DFT results

CrLiO₃ (R3c) / DFT-r2SCAN / volume 9 Å³ per atom
O₅SrZr₂ (P2/m), no spin / DFT-r2SCAN / volume 15 Å³ per atom
hexagonal Bi₂Ge₂Te₅ / vdW-DF3-opt2 / volume 31 Å³ per atom
RhW₂Zn (Pmma) / DFT-r2SCAN / volume 15 Å³ per atom
RaSb₂Ti₂ (I4/mmm) / DFT-r2SCAN / volume 30 Å³ per atom
CO₂Ti₂ (P2₁/m) / r²SCAN+rVV10 / volume 10 Å³ per atom
Nb5Co4Ge (C2/m) / DFT-r2SCAN / volume 14 Å³ per atom
YIn3O3 (P21/m), no spin / DFT-r2SCAN / volume 18 Å³ per atom
Ca2NiAg (C2/m) / DFT-r2SCAN / volume 26 Å³ per atom
Mn₃MoN₄ (R3̄m) / DFT-r2SCAN / volume 10 Å³ per atom
BaCo₄N₂ (Cmmm) / DFT-r2SCAN / volume 12 Å³ per atom
Mn₃N (P6₃22) / DFT-r2SCAN / volume 12 Å³ per atom
AlO₂PS₂ (P4₂/m) / r²SCAN+rVV10 / volume 19 Å³ per atom
Ti2RuO (Pmm2) / DFT-r2SCAN / volume 13 Å³ per atom
Fe₈Nb₃Zn (R3m) / DFT-r2SCAN / volume 13 Å³ per atom
B₂S₂Se (I4̄2d) / r²SCAN+rVV10 / volume 19 Å³ per atom